Simulation summary

diamond cubic Si in Fd-3m, Ag on Si's site next to interstitial H, charge +1, spin 1/2, about C1 symmetry, nucleus: Si with 4 Si at 2.35 to 2.36 Å, 3.75 Å from the atom with the most spin
functional: HSE06
remark: the isotropic part lacks core polarization
eigenvalue of A(²⁹Si) closest to zero: -14.0 MHz
²⁹Si A-tensor principal component of second-largest magnitude: -14.6 MHz
largest-magnitude principal value of the ²⁹Si hyperfine tensor: -29.3 MHz